Calculated properties

With DFT (r2SCAN), we obtain for InAlP2 (P-4m2) with Ge on 3.12% of the Al sites (3.4×10²⁰ cm⁻³) (ordered alloy, periodic array of neutral dopants, at the undoped r2SCAN lattice, no spin-orbit coupling) (remark: not checked against measurements) a share of the conduction band edge on Ge of 1.4 % and a spin splitting of the conduction band edge (minority minus majority) of 0.007 eV.